Simulation summary

Task: estimate the r2SCAN+U result for Th2Ti2O7 (Fd-3m).
Answer: computed least direct gap 1.86 eV

Task: estimate the r2SCAN+rVV10 result for rock-salt LuTe (Fm-3m, cubic).
Answer: contrast of the reflectance between polarisations at 633 nm 0 points

Task: estimate the Meep, on r2SCAN+rVV10 with the gap of HSE06 result for I2Mg4Te3 (I-4m2, tetragonal).
Answer: wire-grid extinction ratio at 193 nm 27.9 dB and wire-grid transmittance at 193 nm 28 %

Q: What does PBEsol give for AsGeLiMgMn2 (P4mm, tetragonal)?
A: The shear modulus is 50 GPa and the Young's modulus is 124 GPa.

Q: What does HSE06 give for Se2TeTh (Pm, monoclinic)?
A: The computed least direct gap is 1.35 eV and the computed band gap with spin-orbit coupling is 1.16 eV.

Task: estimate the r2SCAN result for ReRuB4 (Pmma).
Answer: shear modulus 256 GPa and Young's modulus 612 GPa

Q: What does r2SCAN give for K2YO2 (P-3m1)?
A: The bulk modulus is 42 GPa.

Q: What does r2SCAN give for Co2MnSc (Fm-3m, cubic)?
A: The formation energy is -0.19 eV/atom.